DFT results

formula & space group & functional & remark & result \\
\hline
BiFeInTe$_{4}$ (bismuth iron indium telluride) & P2$_{1}$/c & r2SCAN+rVV10 & - & site magnetic moment (max.) 3.30 Bohr magnetons; magnetic polarization J 0.00 T; energy change from FM to the most stable non-FM ordering -76 meV per magnetic atom \\
intermetallic Ba$_{3}$Mg$_{2}$In$_{3}$ & Cmcm & r²SCAN & the magnetic order is undecided & site magnetic moment (max.) 0.11 Bohr magnetons; magnetic polarization J 0.03 T; unsigned degree of spin polarisation at E$_{F}$ 2 % \\
MnZn$_{2}$Ga$_{2}$P$_{4}$ (manganese zinc gallium phosphide) & P$\bar{4}$2$_{1}$m & r2SCAN+rVV10 & - & site magnetic moment (max.) 3.69 Bohr magnetons; magnetic polarization J 0.00 T; energy change from FM to the most stable non-FM ordering -341 meV per magnetic atom \\
intermetallic V$_{3}$MnFe$_{2}$ & P4/mmm & r²SCAN & - & site magnetic moment (max.) 2.96 Bohr magnetons; magnetic polarization J 0.28 T; unsigned degree of spin polarisation at E$_{F}$ 54 % \\
Li$_{25}$MnO$_{13}$ (lithium manganese oxide) & C2/m & HSE06 & - & site magnetic moment (max.) 3.19 Bohr magnetons; magnetic polarization J 0.14 T; energy change from FM to the most stable non-FM ordering 0.0 meV per magnetic atom \\
Nb2WCoB3 & Cmcm & r²SCAN & the magnetic order is undecided & site magnetic moment (max.) 0.42 Bohr magnetons; magnetic polarization J 0.00 T; unsigned degree of spin polarisation at E$_{F}$ 0.00 %; energy change from FM to the most stable non-FM ordering -1 meV per magnetic atom \\
La$_{2}$FeCrO$_{6}$ (lanthanum iron chromium oxide) & P2$_{1}$/c & r2SCAN+U & - & site magnetic moment (max.) 3.97 Bohr magnetons; magnetic polarization J 0.19 T; energy change from FM to the most stable non-FM ordering -24 meV per magnetic atom \\
AlV2O4 & Imma & r2SCAN+U & the magnetic order is undecided & site magnetic moment (max.) 2.07 Bohr magnetons; magnetic polarization J 0.00 T; energy change from FM to the most stable non-FM ordering -54 meV per magnetic atom \\
Fe$_{2}$NbSb (iron niobium antimonide) & P4/mmm & r2SCAN+rVV10 & - & site magnetic moment (max.) 2.61 Bohr magnetons; magnetic polarization J 0.00 T; unsigned degree of spin polarisation at E$_{F}$ 0.00 %; energy change from FM to the most stable non-FM ordering -94 meV per magnetic atom \\
NaCu3Mg2Ru2O12 & Pn-3 & r2SCANh & - & site magnetic moment (max.) 1.47 Bohr magnetons; magnetic polarization J 0.00 T; energy change from FM to the most stable non-FM ordering -38 meV per magnetic atom \\
CsFe$_{12}$Si$_{16}$O$_{48}$ & C2 & r2SCAN+U+rVV10 & - & site magnetic moment (max.) 3.92 Bohr magnetons; magnetic polarization J 0.01 T; energy change from FM to the most stable non-FM ordering -38 meV per magnetic atom \\
Ca$_{3}$Fe$_{2}$(SeO$_{3}$)$_{6}$ & R$\bar{3}$c & r2SCAN+U & - & site magnetic moment (max.) 4.05 Bohr magnetons; magnetic polarization J 0.00 T; energy change from FM to the most stable non-FM ordering -3 meV per magnetic atom \\
Cs$_{2}$MnTe$_{2}$ (cesium manganese telluride) & Ibam & r2SCAN+rVV10 & - & site magnetic moment (max.) 4.33 Bohr magnetons; magnetic polarization J 0.00 T; energy change from FM to the most stable non-FM ordering -95 meV per magnetic atom \\
InNbRuS5 & I41/amd & r2SCAN+rVV10 & the magnetic order is undecided & site magnetic moment (max.) 0.28 Bohr magnetons; magnetic polarization J 0.00 T; unsigned degree of spin polarisation at E$_{F}$ 0.00 %; energy change from FM to the most stable non-FM ordering 0.0 meV per magnetic atom \\
Mn$_{2}$CrSbS$_{6}$ & Cm & r2SCAN+rVV10 & the magnetic order is undecided & site magnetic moment (max.) 3.70 Bohr magnetons; magnetic polarization J 0.00 T; unsigned degree of spin polarisation at E$_{F}$ 0.00 %; energy change from FM to the most stable non-FM ordering -3 meV per magnetic atom \\
Zr$_{3}$MoN$_{5}$ (zirconium molybdenum nitride) & Cmcm & r²SCAN & - & site magnetic moment (max.) 1.17 Bohr magnetons; magnetic polarization J 0.00 T; unsigned degree of spin polarisation at E$_{F}$ 0.00 %; energy change from FM to the most stable non-FM ordering -173 meV per magnetic atom \\